Simulation summary

PET-OMAD-S (machine-learned potential) predicts that ordered Sr<sub>5</sub>N<sub>2</sub>Se<sub>0.5</sub>S<sub>1.5</sub> [No. 1] (-1% biaxial strain in the (010) plane) has an elastic strain energy of 1.508 meV/atom and an average in-plane stress (σ<sub>xx</sub> + σ<sub>yy</sub>)/2 (tensile > 0) of -1.022 GPa.
PBEsol gives AuAg<sub>2</sub>Pt<sub>3</sub>Mg<sub>6</sub>Ba<sub>3</sub> [No. 42] (+3% biaxial strain in the (010) plane) an elastic strain energy of 11.27 meV/atom and an average in-plane stress (σ<sub>xx</sub> + σ<sub>yy</sub>)/2 (tensile > 0) of 2.504 GPa.
PBEsol gives gamma-PbCsI<sub>3</sub> (-0.75% biaxial strain in the (001) plane) an elastic strain energy of 0.611 meV/atom and an average in-plane stress (σ<sub>xx</sub> + σ<sub>yy</sub>)/2 (tensile > 0) of -0.190 GPa.
PET-OMat-S (machine-learned potential) gives CoV [No. 221] (+1.5% uniaxial strain along [111]) an elastic strain energy of 1.870 meV/atom and a uniaxial normal stress (compression negative) of 3.294 GPa.
rigid-ion Morse (force field) gives NaCl-type SrO (+1% biaxial strain in the (110) plane) an elastic strain energy of 1.449 meV/atom and an average in-plane stress (σ<sub>xx</sub> + σ<sub>yy</sub>)/2 (tensile > 0) of 1.345 GPa.
SevenNet-l3i5+D3(BJ) (machine-learned potential) gives TeP<sub>2</sub>O<sub>6</sub>F<sub>2</sub> [No. 147] (+2% biaxial strain in the (0001) plane) an elastic strain energy of 1.621 meV/atom and an average in-plane stress (σ<sub>xx</sub> + σ<sub>yy</sub>)/2 (tensile > 0) of 0.868 GPa.
PBEsol predicts that ScTaO4 [Cmmm] (+2% uniaxial strain along [010], other dimensions held) has an elastic strain energy of 3.988 meV/atom and a uniaxial normal stress (compression negative) of 5.633 GPa.
LDA gives SnPb<sub>4</sub>STe<sub>4</sub> [No. 139] (-2.4% uniaxial strain along [001], other dimensions held) an elastic strain energy of 8.771 meV/atom and a uniaxial normal stress (compression negative) of -3.953 GPa.